{"formula": "Au9PdAg2", "sg": "C2/m, no. 12", "xc": "optB86b-vdW", "remark": "doubtful: it includes the strain energy of another functional's geometry", "formation enthalpy [eV atom⁻¹]": -0.05}
{"formula": "Ba3As2N", "sg": "P-62m, no. 189", "xc": "PET-OMat-S+D3(BJ) (machine-learned potential)", "formation enthalpy [eV atom⁻¹]": -0.78}